According to rVV10, a 2D sheet of ZrSnPtS6 (Cm, #8) (layer count 1) has an ionisation energy of 6.50 eV.
According to vdW-DF-C09, neutral antisite Ga on the Zn sublattice (next to 4 Mg and 8 Pd) in MgPd4Zn2Ga (P4/mmm, #123) (32-atom simulation cell) has a density of states within about 0.4 eV of the Fermi energy of 0.320 states/eV per atom.
According to r²SCAN, InGa2P2Sb(010) (Imm2, #44) (4.1 Å slab) has an electron affinity of 3.68 eV.
At the PET-OMat-S (machine-learned potential) level, Sc2MgGa (Fm-3m, #225) shows a V/N of 20.4 Å^3/atom.
According to r²SCAN, Ta at the W position in WIr3 (Pm-3m, #221) (1 in every 8 substituted) has a density of states within about 0.4 eV of the Fermi energy of 0.652 states/eV per atom.
According to r2SCAN+rVV10, neutral antisite Ti on the Co sublattice (next to 6 Co, 2 Ru, 2 Ti and 2 W) in TiWRu3Co3 (P4mm, #99) (32-atom supercell, referenced to the pure elements) has an energy of formation of -0.20 eV.
According to r2SCAN+SOC, Sb at the Te position (site 4 of 4) in HfZr3Se4Te4 (Cm, #8) (6.25% Sb-doped) has a density of states within about 0.4 eV of the Fermi energy of 0.202 states/eV per atom.
At the HSE level, Mg2CdHgSe4(11-20) (P3m1, #156) (8.6 Å slab) shows an electron affinity of 3.91 eV.
According to rVV10, Bi at the Se position (site 7 of 7) in TaSn3SSe7 (Pm, #6) (7.14% Bi-doped) has a density of states within about 0.4 eV of the Fermi energy of 0.278 states/eV per atom.
According to GGA-PBEsol, C substituting for Al in Al6Ge5 (R-3c) (2.78% C) (remark: doubtful: the cells may differ in a second way, such as a distortion that only some of them made, so their differences needn't come from the stated change) has a mean dopant–neighbour distance over the 5 closest atoms of 2.295 Å.
At the GGA-PBEsol level, Pd5NiGeSi2 (Amm2, #38) shows a frequency of the lowest Γ-point optical mode (negative values denote imaginary frequencies) of 58.24 1/cm.
At the r2SCAN+rVV10 level, Mn at the Cu position in Ag5Cu (P-3m1, #164) (1 in every 4 substituted) (remark: doubtful) shows a substitution energy of -0.31 eV.
At the HSE level, Fe substituting for Pd in a sheet of PdGeS3 (1 in 4) (remark: doubtful) shows a computed widest DOS gap near the Fermi level E_F of 1.335 eV, a total magnetic moment per cell of 2 μ_B and a maximum local spin moment of 1.992 μ_B.
At the LAK level, a neutral Ba vacancy in BaCu2O4 (I4_1/a, #88) (28-atom simulation cell) shows a computed widest DOS gap near the Fermi level E_F of 0.562 eV and a computed HOMO-LUMO gap of 0.000 eV.
At the TPSS level, GaAl3As3Sb (P3m1, #156) (remark: doubtful: it includes the strain energy of another functional's geometry) shows a formation energy of -0.32 eV atom⁻¹.
At the GGA-PBEsol level, Ga3Al2P2Sb3 (R3m, #160) shows a formation energy of -0.19 eV atom⁻¹.